{"compound": "C₁₃H₂₁NO₄S", "space_group": "C2, monoclinic", "method": "r2SCAN+rVV10", "Bader volume averaged over C sites [Å^3]": 7.6, "Bader volume averaged over H sites [Å^3]": 6.2, "Bader volume averaged over O sites [Å^3]": 15.7, "Bader volume averaged over N sites [Å^3]": 9.8, "Bader volume averaged over S sites [Å^3]": 5.8}
{"compound": "potassium octahydrotriborate", "space_group": "Cmcm, orthorhombic", "method": "DFT-r2SCAN", "dNN(B–H) [angstrom]": 1.20, "dNN(K–H) [angstrom]": 2.89}
{"compound": "intermetallic LaY₅In₃", "space_group": "P6₃/mcm, hexagonal", "method": "DFT-r2SCAN", "modulus of rigidity (G) [GPa]": 30.4, "Young's modulus [GPa]": 76.6, "Poisson's coefficient ν": 0.26, "theoretical density [g/cc]": 5.90, "bulk modulus under hydrostatic loading [GPa]": 52.9, "universal elastic anisotropy index": 0.39}
{"compound": "ZnCeGeO", "space_group": "P4/nmm, tetragonal", "method": "DFT-r2SCAN", "calculated E_gap [eV]": 0.0}
{"compound": "Cs3Tm3PuS8", "space_group": "R-3m", "method": "r2SCAN+rVV10", "net magnetisation without the 4f contribution [μB per formula unit]": 4, "μ₀M (excl. 4f moments) [T]": 0.11}
{"compound": "B2 ScAl", "space_group": "Pm-3m", "method": "DFT-r2SCAN", "optical absorption per unit volume of a small spherical particle in water between 400 and 700 nm [μm²/μm³]": 14, "optical absorption per unit volume of a small spherical particle in water between 700 and 1350 nm [μm²/μm³]": 2.8}
{"compound": "intermetallic Fe₈Co₂Zn", "space_group": "C2/m, monoclinic", "method": "DFT-r2SCAN", "dNN(Fe–Co) [angstrom]": 2.44, "Fe–Fe nearest-neighbor distance [angstrom]": 2.47, "dNN(Fe–Zn) [angstrom]": 2.51}
{"compound": "intermetallic CaNi₂In₃", "space_group": "Cmcm, orthorhombic", "method": "DFT-r2SCAN", "Im ε_inter at ħω = 3 eV": 17, "Im ε_inter at ħω = 5 eV": 7.0}
{"compound": "cesium indium tin bromide (Cs₂InSn₂Br₇)", "space_group": "I4/mmm, tetragonal", "method": "r2SCAN+SOC", "spin-splitting energy ΔE (VB) [meV]": 0.00, "spin-splitting coefficient αVB [eV Å]": 0.00, "conduction-band spin splitting Δc [meV]": 0.00, "CB spin-splitting coefficient α [eV Å]": 0.00}
{"compound": "Ba₇H₁₂Br₂", "space_group": "P-6, hexagonal", "method": "DFT-r2SCAN", "modulus of rigidity (G) [GPa]": 20.1, "Young's modulus [GPa]": 49.7, "Poisson's coefficient ν": 0.24, "theoretical density [g/cc]": 4.40, "bulk modulus under hydrostatic loading [GPa]": 31.5, "universal elastic anisotropy index": 0.09}
{"compound": "intermetallic Pt₂InSn₂", "space_group": "P6₃/mmc, hexagonal", "method": "DFT-r2SCAN", "Pt 5d projected DOS at the Fermi level (states/eV per Pt atom)": 0.22, "In 5s projected DOS at the Fermi level (states/eV per In atom)": 0.051, "In 5p projected DOS at the Fermi level (states/eV per In atom)": 0.29, "Sn 5s projected DOS at the Fermi level (states/eV per Sn atom)": 0.079, "Sn 5p projected DOS at the Fermi level (states/eV per Sn atom)": 0.32}
{"compound": "Sc₃SbS", "space_group": "C2/c, monoclinic", "method": "DFT-r2SCAN", "sulfur 3p occupation number per atom": 4.7, "mean energy of the filled sulfur 3p states measured from the Fermi level [eV]": -5.51}